When solid Cr(C9H12O3)(CO)3 (C9H12O3 has SMILES COc1cc(OC)cc(OC)c1) (molecular crystal, space group R3c, 2 formula units per primitive cell) is calculated with rev-vdW-DF2 (remark: this method missed its lab check on differences between like compounds), the zero-point energy contribution to the sublimation enthalpy is -6.3 kJ/mol.